Task: estimate the r2SCAN result for a (100)-oriented surface of tetragonal Li2SrGeS4 (I-42m) (2 S termination above Li2SrGe, from the bulk band edges).
Answer: IP 6.78 eV

Q: What does r2SCAN give for a (110)-oriented surface of hardystonite (Ca2ZnSi2O7) (SiO termination above 2 O, from the bulk band edges)?
A: The IP is 6.63 eV.

Task: estimate the r2SCAN+rVV10 result for the (001) surface of Sr6Bi2AsP (P21/c) (ending in half a plane of Sr2Bi2 over 2 Sr, from the bulk band edges).
Answer: IP 3.81 eV

Task: estimate the r2SCAN+rVV10 result for a (11-20)-oriented surface of rhombohedral HgCd4Te5 (R3m) (HgCd4Te5 termination above HgCd4Te5, from the bulk band edges).
Answer: IP 5.35 eV

Task: estimate the HSE06 result for a (110)-oriented surface of orthorhombic La2Cu2O5 (Pbam) (a half-occupied layer of O termination above La, from the bulk band edges).
Answer: IP 4.61 eV

Q: What does r2SCAN give for a (11-1)-oriented surface of monoclinic MgZn3O4 (Cm) (MgZnO2 termination above Zn2O2, from the bulk band edges)?
A: The IP is 5.57 eV.

Q: What does r2SCAN+rVV10 give for a (101)-oriented surface of tetragonal Cs2PdI2Br4 (I4/mmm) (I termination above I, from the bulk band edges)?
A: The IP is 6.08 eV.

Task: estimate the HSE06 result for a (110)-oriented surface of tetragonal Al2GeTe (I-42d) (Al termination above GeTe, from the bulk band edges).
Answer: IP 5.21 eV

Task: estimate the HSE06 result for a (0001)-oriented surface of A-La2O3 (O termination above La, from the bulk band edges).
Answer: IP 6.31 eV

Q: What does HSE06 give for a (0001)-oriented surface of hexagonal W2SeS3 (P-6m2) (S termination above W, S and Se, from the bulk band edges)?
A: The IP is 5.42 eV.

Task: estimate the HSE06 result for a (10-10)-oriented surface of trigonal LaInTeO6 (P312) (La termination above 2 O, from the bulk band edges).
Answer: IP 6.05 eV

Q: What does HSE06 give for a (110)-oriented surface of orthorhombic InS (Pnnm) (S termination above S and In, from the bulk band edges)?
A: The IP is 6.24 eV.